DFT results

Task: estimate the r²SCAN+rVV10 result for the band of the rock of PH2 bonded to Ge (one mode per cell) at the reacting site after the step PH3(g) → PH2* + H* (at the two atoms of one dimer (bare Ge and bare Ge)) on (2×1) reconstruction of clean Ge(001) (2.6 nm² surface cell) (remark: the product may have lower forms).
Answer: harmonic vibrational wavenumber ν̃ 675 cm⁻¹ and harmonic band position after H → D exchange 485 cm⁻¹